First-principles data

- Mg4Ni2PdCu (C2/m, No. 12): r²SCAN volume 14.6 Å³/atom
- CePt4B (P6/mmm, No. 191), neutral Ce vacancy (V_Ce) (6-fold site), 36-atom cell: PBEsol total magnetization of the cell 1.935 μB, largest single-site spin moment (m_max) 0.432 μB
- Mg4In4Sn (I4/mmm, No. 139), neutral Mg interstitial (Mg_i), 27-atom cell: r²SCAN electronic density of states near the Fermi level (within about 0.4 eV) 0.356 states/eV per atom
- ordered Cd0.5Hg0.5Se0.25Te0.25S0.5 (Cm, No. 8): r²SCAN volume 28.9 Å³/atom
- RbGaSbH (P3m1, No. 156): PBEsol B0 27 GPa
- U2Pd2Sn (P4/mbm, No. 127): PBEsol formation enthalpy -0.14 eV/atom
- Mg14ZrAl (Amm2, No. 38): PBEsol electronic density of states near the Fermi level (within about 0.4 eV) 0.474 states/eV per atom
- IrNi6Cu (P4/mmm), Zn substituting for Ir, 1 in 4: r2SCAN+rVV10 electronic density of states near the Fermi level (within about 0.4 eV) 0.978 states/eV per atom, spin polarisation in the vicinity of the Fermi level -52.10 %, total magnetization of the cell 18.35 μB, largest single-site spin moment (m_max) 1.008 μB
- SnSSe (P6_3mc, No. 186), neutral Sn-on-Se antisite defect (Sn_Se), 24-atom cell, from the pure elements: r2SCAN-L (remark: doubtful: it includes the strain energy of another functional's geometry) ΔEf 1.56 eV
- Y2Sc5InN8 (C2/m), neutral Sc vacancy (site 3 of 3), 32-atom cell, from the pure elements: r2SCAN+D3(BJ)-ATM ΔEf 9.82 eV
- IrIn2O6 (P4_2/mnm, No. 136), (001) surface plane, 4.9 Å film: r2SCAN+D3(BJ) magnetization M 0.32 μ_B/atom
- CdZn3Se2Te2 (Cm), (010) surface, 10.5 Å film: HISS theoretical Eg (direct) 2.742 eV